Q: What does PBE give for the (100) face of NiRuSi2 (P21) (film 13.7 angstroms in thickness)?
A: The E_vac − EF is 4.37 eV.

Task: estimate the LDA result for the (100) face of ε-SnAg3 (Pmmn) (film 4.8 angstroms in thickness).
Answer: E_vac − EF 4.75 eV

Q: What does PBEsol give for the (10-10) face of ZnMgSe2 (R-3m) (film 4.4 angstroms in thickness)?
A: The E_vac − EF is 4.40 eV.

Q: What does PBEsol give for the (0001) surface of D019 Fe3Ga (P63/mmc) (6.2 Å film)?
A: The E_vac − EF is 4.99 eV.

Task: estimate the r2SCAN result for a (0001) film of LiHg3 (about 7 Å thick, with Au for the outermost Hg).
Answer: E_vac − EF 4.29 eV

Q: What does LDA give for a film, in (010) orientation, of TiSi2 (≈8-Å-thick layer)?
A: The E_vac − EF is 4.75 eV.

Q: What does PBE give for the (100) face of Ni2Ti2GeSi (Pmn21) (film 7.3 angstroms in thickness)?
A: The E_vac − EF is 4.14 eV.

Task: estimate the r2SCAN result for the (11-20) face of PdSe (P63/mmc) (film 3.8 angstroms in thickness).
Answer: E_vac − EF 4.81 eV

Task: estimate the LDA result for a sheet of TiMo2VTe8 (Pm) (1 layer) (remark: doubtful).
Answer: E_vac − EF 5.03 eV

Task: estimate the PBE result for the (11-20) face of CdAg (P-6m2) (film 6.0 angstroms in thickness).
Answer: E_vac − EF 4.11 eV

Task: estimate the PBE+D3(BJ) result for a sheet of V2PAsS6 (Cm) (1 layer) (remark: doubtful).
Answer: E_vac − EF 4.78 eV

Q: What does rev-vdW-DF2 give for the (010) face of orthorhombic PdSi (film 3.5 angstroms in thickness)?
A: The E_vac − EF is 4.68 eV.